PBEsol at r2SCAN's lattice predicts that Ga on Al's site next to interstitial H in wurtzite AlN [P63mc] (charge -1, Cs symmetry) has a mean H–Al distance (defect H to 3 Al neighbours) of 1.764 angstrom.